{"formula": "Mn4AuGaC2", "sg": "P-6m2, #187", "xc": "r²SCAN", "states at the Fermi level [per eV per atom]": 0.14}
{"formula": "KNpH2F8", "sg": "P-1, #2", "xc": "r2SCAN+rVV10", "electron density of states mass [m_e]": 16, "effective density of conduction states at 300 K [per cm³]": 1.6e+21, "distance to the next conduction band of its spin [eV]": 0.15, "distance to the conduction bottom of the other spin [eV]": 0.50, "hole density of states mass [m_e]": 28, "effective density of valence states at 300 K [per cm³]": 3.7e+21}